With HSE06, we obtain for a (10-14) slab of O3-type sodium chromium oxide (O-terminated, with NaCr beneath, from the bulk band edges) a CBM depth below vacuum of 0.2 eV.
Calculations on the (100) surface of CsBiGeS4 in P21/c (ending in BiS2 over S, from the bulk band edges) with HSE06 yield a CBM depth below vacuum of 3.4 eV.
Calculations on a (100) slab of orthorhombic AgSeTl in Pnma, no. 62 (terminated by half a plane of Tl, with AgSe, AgSe and 2 Tl beneath, from the bulk band edges) with r2SCAN yield a CBM depth below vacuum of 3.2 eV.
With HSE06, we obtain for the (10-11) surface of Ba2BiSbO6 in R-3 (ending in half a plane of Bi over O, from the bulk band edges) a CBM depth below vacuum of 0.9 eV.